Computed values

Q: What does DFT (r2SCAN) give for NiSi (MnP-type), (101) twin boundary, Al on Ni site (one segregated atom for every 1.01 nm² of boundary) (remark: not checked against measurements; the fracture surfaces are metastable)?
A: The Rice-Wang ΔW_sep per solute, most favorable free-surface site on either side of the fracture (< 0 embrittling) is -0.57 eV, the work of separation with solute minus that without, per area (solute at the most stable site of either fracture surface) is -0.09 J/m^2 and the ΔE_seg,surf vs substitutional site in bulk NiSi, most stable site on either fracture surface, negative if bound is -2.31 eV.

Task: estimate the DFT (r2SCAN) result for Ta at the Σ9 (221)[1-10] symmetric tilt grain boundary in fcc Cu (one solute atom per 0.77 nm²) (remark: only its sign was checked against measurements).
Answer: solute-induced change in the work of separation per solute atom in the Rice-Wang model, solute staying where cleavage leaves it (negative = embrittling) 0.83 eV and areal change in separation energy caused by the solute, with no solute rearrangement to other sites on the fracture surface 0.17 J/m^2

Q: What does RPBE give for C substituting for Si at the Σ9 (221)[1-10] symmetric tilt grain boundary in fluorite CoSi2 (one segregated atom for every 1.27 nm² of boundary) (remark: not checked against measurements)?
A: The solute-induced change in the work of separation per solute atom in the Rice-Wang model, solute staying where cleavage leaves it (negative = embrittling) is 0.15 eV.

Q: What does RPBE give for silicon at the coincidence-lattice interface of copper (111) with the (0001) face of β-phase Si₃N₄ (areal solute density 1/0.50 nm⁻², commensurate 9:1 surface cells, θ = 0°, ε(Si₃N₄) = -0.3%, -0.3%) (remark: the same calculation in r2SCAN missed its lab check; an idealized interface, with no sites tried inside the Si3N4; the conductor would break within itself first; the fracture surfaces are metastable; includes a transfer of charge that parted faces wouldn't have)?
A: The free-surface minus interface segregation energy per solute atom (Rice-Wang, negative = embrittling), with the solute on the Si₃N₄ fracture surface is 0.73 eV.

Task: estimate the DFT (PBEsol) result for P substituting for Si at the coincidence interface of tetragonal MoSi2(110) with Si-terminated 3C-SiC(111) (areal solute density 1/0.71 nm⁻², commensurate 4:9 surface cells, θ = 0.1°, ε(SiC) = -2%, -2.3%) (remark: the same calculation in r2SCAN missed its lab check; an idealized interface, with no sites tried inside the SiC; includes a transfer of charge that parted faces wouldn't have).
Answer: free-surface minus interface segregation energy per solute atom (Rice-Wang, negative = embrittling), with the solute on the SiC fracture surface -0.61 eV

Q: What does RPBE give for Cl at the Σ17 (530)[001] symmetric tilt boundary in bcc Mo (one segregated atom for every 0.87 nm² of boundary) (remark: only its sign in r2SCAN was checked against measurements)?
A: The solute-induced change in the work of separation per solute atom in the Rice-Wang model, solute staying where cleavage leaves it (negative = embrittling) is -4.03 eV.

Task: estimate the RPBE result for Al-for-Si substitution at the (112)[11̄0] symmetric tilt grain boundary in WSi₂ with the C11b structure (one segregated atom for every 0.82 nm² of boundary) (remark: not checked against measurements).
Answer: Rice-Wang ΔW_sep per solute, most favorable free-surface site on either side of the fracture (< 0 embrittling) 0.33 eV

Task: estimate the RPBE result for interstitial H at the coincidence interface of Si-terminated NiSi2(111) with Si-terminated 3C-SiC(111) (one solute atom per 1.13 nm², matched at 9:13 surface cells, rotated by 13.9°, SiC strained by 2.9% and 2.9%) (remark: the same calculation in r2SCAN missed its lab check; an idealized interface, with no sites tried inside the SiC; the conductor would break within itself first).
Answer: free-surface minus interface segregation energy per solute atom (Rice-Wang, negative = embrittling), with the solute on the NiSi₂ fracture surface -0.70 eV

Task: estimate the DFT (r2SCAN) result for copper at the coincidence-lattice interface of iridium (111) with the (0001) face of β-phase Si₃N₄ (areal solute density 1/1.60 nm⁻², commensurate 25:3 surface cells, θ = 30°, ε(Si₃N₄) = 3.2%, 3.2%) (remark: this method missed its lab check; an idealized interface, with no sites tried inside the Si3N4; may not be fully relaxed).
Answer: Rice-Wang change in work of separation per solute atom, solute on the Ir fracture surface (negative if embrittling) 0.45 eV and segregation-induced change in ideal work of fracture per unit area, solute ending up on the Ir fracture surface 0.05 J/m^2

Task: estimate the DFT (PBEsol) result for Sb substituting for Si at the coincidence interface of tetragonal WSi2(110) with Ti-terminated TiN(111) (one solute atom per 0.71 nm², matched at 4:9 surface cells, rotated by 0.2°, TiN strained by 1.2% and 0.4%) (remark: the same calculation in r2SCAN missed its lab check; an idealized interface, with no sites tried inside the TiN; the conductor would break within itself first).
Answer: free-surface minus interface segregation energy per solute atom (Rice-Wang, negative = embrittling), with the solute on the TiN fracture surface -2.10 eV

Q: What does DFT (PBEsol) give for interstitial B at the Σ5 (210)[001] STGB in CaF2-type NiSi₂ (one segregated atom for every 1.30 nm² of boundary) (remark: not checked against measurements; the fracture surfaces are metastable; the cut leaves faces that lie above the crystal's plain ones)?
A: The Rice-Wang ΔW_sep per solute, most favorable free-surface site on either side of the fracture (< 0 embrittling) is 0.35 eV.

Task: estimate the DFT (r2SCAN) result for substitution of Si by P at the coincidence interface formed by the Si-terminated (111) surface of CoSi₂ and the (0001) surface of Ru (interfacial solute density of one atom per 0.86 nm², 7:13 surface cells in coincidence at 5.2°, ruthenium layer strained by 2% and 2%) (remark: this method missed its lab check; an idealized interface, with no sites tried inside the Ru; the conductor would break within itself first).
Answer: free-surface minus interface segregation energy per solute atom (Rice-Wang, negative = embrittling), with the solute on the CoSi₂ fracture surface -0.47 eV and ΔW_sep (solute on the CoSi₂ fracture surface) -0.09 J/m^2

Task: estimate the RPBE result for interstitial H at the coincidence interface of C54 TiSi2(001) with Ru(0001) (solute areal density 1/(0.79 nm²), lattice-matched with 1:3 surface cells at a relative rotation of 29.9°, Ru lattice strained 2% and 1.4%, lattice parameters ordered a < b < c) (remark: the same calculation in r2SCAN missed its lab check; an idealized interface, with no sites tried inside the Ru; the conductor would break within itself first).
Answer: Rice-Wang change in work of separation per solute atom, solute on the Ru fracture surface (negative if embrittling) -1.01 eV

Task: estimate the DFT (PBEsol) result for Mo_Al at the Σ3 (112)[11̄0] STGB in CsCl-type RuAl (one segregated atom for every 0.87 nm² of boundary) (remark: not checked against measurements).
Answer: Rice-Wang ΔW_sep per solute, most favorable free-surface site on either side of the fracture (< 0 embrittling) 0.48 eV

Q: What does RPBE give for O at the hcp Ru Σ7 (213̄0)[0001] symmetric tilt GB (one segregated atom for every 0.61 nm² of boundary) (remark: only its sign in r2SCAN was checked against measurements; the host has moments that may be an artifact)?
A: The Rice-Wang ΔW_sep per solute, most favorable free-surface site on either side of the fracture (< 0 embrittling) is -2.21 eV.

Q: What does DFT (PBEsol) give for interfacial F in the Rh(111)/Ti-TiN(111) coincidence interface (Ti-terminated TiN) (areal solute density 1/1.00 nm⁻², commensurate 16:13 surface cells, θ = 13.9°, ε(TiN) = -0.4%, -0.4%) (remark: the same calculation in r2SCAN missed its lab check; an idealized interface, with no sites tried inside the TiN; the conductor would break within itself first)?
A: The free-surface minus interface segregation energy per solute atom (Rice-Wang, negative = embrittling), with the solute on the TiN fracture surface is -4.33 eV.

Task: estimate the DFT (r2SCAN) result for S_Al at the Σ3 (111)[11̄0] STGB in CsCl-type RhAl (one segregated atom for every 0.61 nm² of boundary) (remark: not checked against measurements; the fracture surfaces are metastable).
Answer: Rice-Wang ΔW_sep per solute, most favorable free-surface site on either side of the fracture (< 0 embrittling) -2.31 eV, work of separation with solute minus that without, per area (solute at the most stable site of either fracture surface) -0.60 J/m^2 and ΔE_seg,surf vs substitutional site in bulk RhAl, most stable site on either fracture surface, negative if bound -4.46 eV

Task: estimate the DFT (PBEsol) result for Ti at the coincidence boundary between Ru (0001) and WC-prototype TaN (0001) terminated by Ta (areal solute density 1/1.01 nm⁻², commensurate 16:13 surface cells, θ = 13.9°, ε(TaN) = 2.2%, 2.2%) (remark: the same calculation in r2SCAN missed its lab check; an idealized interface, with no sites tried inside the TaN; the conductor would break within itself first).
Answer: free-surface minus interface segregation energy per solute atom (Rice-Wang, negative = embrittling), with the solute on the TaN fracture surface 1.22 eV

Q: What does DFT (PBEsol) give for silicon segregated at the Ru(0001)∥N-terminated wz-AlN(0001̄) coincidence interface (areal solute density 1/0.76 nm⁻², commensurate 4:3 surface cells, θ = 30°, ε(AlN) = 0.5%, 0.5%) (remark: the same calculation in r2SCAN missed its lab check; an idealized interface, with no sites tried inside the AlN; includes a transfer of charge that parted faces wouldn't have)?
A: The free-surface minus interface segregation energy per solute atom (Rice-Wang, negative = embrittling), with the solute on the AlN fracture surface is -3.04 eV.

Task: estimate the DFT (r2SCAN) result for O segregated at the Σ9 (114)[11̄0] symmetric tilt grain boundary in fcc Rh (one segregated atom for every 1.23 nm² of boundary) (remark: only its sign was checked against measurements; the host has moments that may be an artifact; the fracture surfaces are metastable).
Answer: Rice-Wang ΔW_sep per solute, most favorable free-surface site on either side of the fracture (< 0 embrittling) -2.11 eV and work of separation with solute minus that without, per area (solute at the most stable site of either fracture surface) -0.28 J/m^2

Task: estimate the RPBE result for interstitial H at the coincidence interface of RuAl(110) with Ta-terminated WC-type TaN(0001) (areal solute density 1/1.51 nm⁻², commensurate 6:10 surface cells, θ = 24.7°, ε(TaN) = 1.6%, -0.5%) (remark: the same calculation in r2SCAN missed its lab check; an idealized interface, with no sites tried inside the TaN; the conductor would break within itself first).
Answer: free-surface minus interface segregation energy per solute atom (Rice-Wang, negative = embrittling), with the solute on the RuAl fracture surface -0.65 eV

Task: estimate the DFT (r2SCAN) result for Ti substituting for Al at the metastable form of the Σ5 (310)[001] symmetric tilt grain boundary in θ-CuAl2 (one solute atom per 0.91 nm²) (remark: not checked against measurements).
Answer: Rice-Wang ΔW_sep per solute, most favorable free-surface site on either side of the fracture (< 0 embrittling) 0.72 eV, work of separation with solute minus that without, per area (solute at the most stable site of either fracture surface) 0.13 J/m^2 and ΔE_seg,surf vs substitutional site in bulk CuAl₂, most stable site on either fracture surface, negative if bound -0.07 eV

Task: estimate the RPBE result for interstitial F at the Σ9 (221)[11̄0] symmetric tilt grain boundary in CsCl-type NiAl (one segregated atom for every 0.74 nm² of boundary) (remark: not checked against measurements; the cut leaves faces that lie above the crystal's plain ones).
Answer: Rice-Wang ΔW_sep per solute, most favorable free-surface site on either side of the fracture (< 0 embrittling) -2.48 eV

Q: What does RPBE give for Zn at the coincidence interface of Cu(111) with Ru(0001) (one solute atom per 0.72 nm², matched at 13:12 surface cells, rotated by 16.1°, Ru strained by -2.7% and -2.7%) (remark: the same calculation in r2SCAN missed its lab check; an idealized interface, with no sites tried inside the Ru; the conductor would break within itself first)?
A: The Rice-Wang change in work of separation per solute atom, solute on the Ru fracture surface (negative if embrittling) is 0.06 eV.